Calculated properties

compound; symmetry; system; method; remark; result
amorphous multicomponent oxide with In, Ga and Zn cations in a mole ratio of 1:4:1; -; "Ga atom (bonded to 4 O; 3.25 Å from the defect) at an O vacancy holding two H (charge 0; as two H on metals; the missing O was bonded to 3 Ga; nearest metals Ga at 1.8 Å, Ga at 2.0 Å, Ga at 2.4 Å, Ga at 2.8 Å and Zn at 3.2 Å)"; LAK on r2SCAN geometries; "such values missed their lab check; a learned potential made the glass; the sign means little, as η is near 1"; quadrupole coupling C_Q of ⁷¹Ga -23.2 MHz
zinc-blende SiGe; F-43m; Ir on Si's site, an ordered alloy, in its lowest form at each charge; DFT (r2SCAN); not checked against measurements; "relaxation volume (charge 0) -0.1 Å³; slope of the formation energy with tensile biaxial strain in the (001) plane (charge 0, minimum over orientations) -37 meV/%; slope of the formation energy with tensile biaxial strain in the (001) plane (charge 0, maximum over orientations) 19 meV/%; slope of the formation energy with tensile strain under uniaxial stress along [110] (charge 0, minimum over orientations) -58 meV/%; slope of the formation energy with tensile strain under uniaxial stress along [110] (charge 0, maximum over orientations) 23 meV/%"
single Au adatom on Si(100)-(2×1):H (1 H per Si dimer atom); -; -; rev-vdW-DF2; the same calculation in r2SCAN+rVV10 missed its lab check on barriers; hopping diffusion barrier in the easiest direction 0.850 eV
Hf-substituted perovskite SrTiO₃ (1 Hf on Ti sites per 4 formula units); -; (111) film at +2% biaxial strain, space group P1, pseudocubic axes a ≤ b ≤ c, single domain at 0 K and fixed strain; DFT (LDA); "the same calculation in r2SCAN+rVV10 missed its lab check; for one orientation of the dopants; seems to include a switch that may be irreversible; the cell is polar, so this may be a frozen ferroelectric's response; omits the quantum motion that keeps real SrTiO3 non-polar"; "permittivity between fields of ±1 MV/cm (normal to the film) 185; polarization induced by 1 MV/cm (normal to the film, in the stiffer sense) 16.19 μC/cm²; energy density stored at 1 MV/cm (normal to the film, in the stiffer sense) 5.35 J/cm³"
gaseous Cr(CH2SiMe3)4 (CH2SiMe3 has SMILES C[Si](C)(C)[CH2-]); -; from the crystal with space group C2/c, 2 formula units per primitive cell, an ordered model of a disordered crystal; r2SCAN on an unrelaxed geometry taken from a crystal; -; "energy of the S = 2 state relative to the S = 1 state 147 kJ/mol; energy of the S = 0 state relative to the S = 1 state 160 kJ/mol"
one Li atom on free-standing monolayer 1H-TaS2 with one S vacancy in the upper face; -; -; rev-vdW-DF2; not checked against measurements; "barrier to pass through the sheet from where it lands (from above) 3.73 eV; barrier to pass through the sheet from where it lands (from below) 3.48 eV"
isolated system of one neutral calcium atom and one neutral xenon atom; -; lowest-energy state found, μ > 0 for Xe(δ+) polarity; scalar-relativistic r2SCAN; -; "dipole moment (3.25 Å apart) 3.19 D; dipole moment (3.5 Å apart) 2.51 D; dipole moment (3.75 Å apart) 1.85 D; dipole moment (4 Å apart) 1.29 D; dipole moment (4.4 Å apart) 0.64 D"
otherwise clean Ge(001)-2×1 under −1.5% in-plane strain; -; reaction H* + H* → H2(g) (recombinative desorption) at neighbouring atoms of two dimers in one row (Ge-H and Ge-H), periodic surface cell, 2.48 nm²; rev-vdW-DF2//r2SCAN+rVV10; not checked against measurements; "reaction energy (to the separated products) 0.60 eV; reaction energy (to the adsorbed products, before desorption) 0.54 eV; desorption energy of the gaseous product 0.06 eV"
rock salt AlN with Lu on 33.3% of the cation sites; -; stress-free, one quasi-random Al32Lu16N48 cell; r2SCAN+rVV10; this method missed its lab check; energy relative to the wurtzite phase 252.5 meV per formula unit
the aqueous cleavage of the Si-N bond of Si(NH2)3-N(SiH3)2 (a cluster model of silicon nitride) by HF with acetic acid; -; 3 further explicit waters, etchant at 1 mol/L, its parts already together, associative path; PBE0-D3(BJ)/SMD//B3LYP-D4; this method missed its lab check; "Gibbs energy of the reactant complex relative to the separated reactants (25 °C) -10.7 kJ/mol; Gibbs energy of the first transition state relative to the separated reactants (Si-F forms, 25 °C) 6.5 kJ/mol; Gibbs energy of the first intermediate relative to the separated reactants (adduct, 25 °C) -47.9 kJ/mol; Gibbs energy of the second intermediate relative to the separated reactants (adduct, 25 °C) -61.2 kJ/mol; Gibbs energy of the third transition state relative to the separated reactants (Si-O forms, 25 °C) -30.7 kJ/mol; Gibbs energy of the third intermediate relative to the separated reactants (adduct, 25 °C) -48.2 kJ/mol"
monoclinic (P21/c) HfO₂ with La on 6.25% and Sc on 6.25% of cation sites and compensating vacancies on 3.12% of O sites; -; unstressed, disorder represented by a single Hf₂₈La₂Sc₂O₆₂ quasirandom cell; r2SCAN+rVV10; not checked against measurements; "shortest edge of the pseudocubic cell 5.124 Å; middle edge of the pseudocubic cell 5.198 Å; longest edge of the pseudocubic cell 5.268 Å"
the reaction CH3C(NH)NH2* → CH3C(N)NH2* + H* on Al/Co-terminated CoAl(110); -; -; r2SCAN+rVV10//rev-vdW-DF2; "the same calculation in rev-vdW-DF2 missed its lab check; the slab's lower magnetic state isn't used"; "activation barrier from the adsorbed reactant 0.60 eV; energy of the transition state relative to the gas-phase reactant -1.53 eV"